First-principles data

HSE06 predicts that a thin film exposing the (100) face of CuZn2Al (about 9 Å thick (on the ordered crystal's own axes), with Ga for the outermost Al) has a work function Φ of 4.45 eV.
HSE06 predicts that the (110) surface plane of V5Cr4 (space group No. 139) (12.3 Å film) has a work function Φ of 4.99 eV.
optB88-vdW predicts that a (110) film of MgAgBi (about 12 Å thick, with Cu for the outermost Ag) (remark: doubtful) has a work function Φ of 4.03 eV.
r2SCAN predicts that the (100) surface plane of Fe2IrRh6 (space group No. 12) (12.4 Å film) (remark: doubtful) has a work function Φ of 4.91 eV.
PBEsol gives the (11-20) surface plane of SrCaAg2As2 (space group No. 164) (6.7 Å film) a work function Φ of 4.16 eV.
PBEsol gives the (110) surface plane of TiRh4Al5 (space group No. 123) (4.2 Å film) a work function Φ of 4.67 eV.
N12 predicts that a (110) film of Au5CuBi4 (about 12 Å thick, with P for the outermost Bi) has a work function Φ of 4.35 eV.
PBEsol predicts that a thin film exposing the (110) face of TaNi2Al (about 13 Å thick, with Pt for the outermost Ni) has a work function Φ of 4.58 eV.
EV93 predicts that the (311) surface plane of L12 Pd3Sn (4.8 Å film) has a work function Φ of 4.04 eV.
PBEsol predicts that the (100) surface of SrNi4P2 (space group Cmmm) (9.7 Å film) has a work function Φ of 4.09 eV.
optB88-vdW predicts that the (010) surface plane of Pd2Cu2Sn (space group No. 12) (8.0 Å film) has a work function Φ of 4.78 eV.
HSE12s predicts that the (100) surface of FeRhNi2 (space group I4/mmm) (5.3 Å film) (remark: doubtful) has a work function Φ of 4.33 eV.
LDA predicts that the (010) surface of LiP (space group P21/c) (9.8 Å film) has a work function Φ of 4.42 eV.
BLYP gives the (11-20) surface plane of Nb2CSb (space group No. 166) (9.8 Å film) a work function Φ of 3.49 eV.
HSE12s predicts that the (001) surface plane of Ti5Ru6Al (space group No. 71) (12.9 Å film) has a work function Φ of 4.49 eV.
LDA predicts that the (100) surface plane of Ni7Cu3 (space group No. 12) (12.3 Å film) has a work function Φ of 4.80 eV.
GAM gives the (110) surface plane of Sc2TiZn3 (space group No. 123) (6.9 Å film) a work function Φ of 3.80 eV.
PBEsol predicts that the (010) surface plane of Sc6GeSe2S3 (space group No. 12) (11.2 Å film) has a work function Φ of 3.20 eV.
PBEsol gives a thin film exposing the (11-20) face of KBaBi (about 12 Å thick, with Au for the outermost K) a work function Φ of 3.10 eV.
LDA gives a thin film exposing the (010) face of Y2IrGe (about 8 Å thick (on the ordered crystal's own axes), with Ni for the outermost Ir) a work function Φ of 3.26 eV.
LDA predicts that a 2D sheet of FeNiSe4 (space group No. 12) (1 layer) has a work function Φ of 5.39 eV.
r2SCAN predicts that the (010) surface plane of CaMg2Rh (space group No. 62) (7.8 Å film) has a work function Φ of 3.24 eV.
HSE06 gives the (001) surface plane of Ti2Nb3N5 (space group No. 12) (19.4 Å film) a work function Φ of 3.13 eV.
HSE06 predicts that an As substitutional on Te (site 2 of 3) in a sheet of Mo2STe3 (1 in 18) (remark: doubtful) has a work function Φ of 5.39 eV.
HSE06 predicts that the (110) surface plane of NbCo2Ga (space group No. 225) (8.3 Å film) (remark: doubtful) has a work function Φ of 4.44 eV.
HSE06 predicts that the (100) surface of TaNi5 (space group C2/m) (15.2 Å film) has a work function Φ of 4.51 eV.
LDA gives the (100) surface of Hf2WTiO8 (space group Imm2) (10.0 Å film) (remark: doubtful) a work function Φ of 4.68 eV.
PBEsol gives the (100) surface plane of Co2PdNi (space group No. 119) (5.4 Å film) a work function Φ of 4.91 eV.
r2SCAN predicts that the (010) surface plane of HfTi2CrC4 (space group No. 12) (7.7 Å film) has a work function Φ of 4.03 eV.
r2SCAN gives the (100) surface of Ti2Co2Pd (space group P4/mbm) (13.5 Å film) a work function Φ of 3.97 eV.
HSE06 gives a thin film exposing the (001) face of MoCo2 (about 8 Å thick ({0001} on the underlying hexagonal axes), with Al for the outermost Co) (remark: doubtful) a work function Φ of 4.55 eV.
HSE06 gives the (11-20) surface plane of SrLaCu2Sb2 (space group No. 164) (4.4 Å film) a work function Φ of 3.02 eV.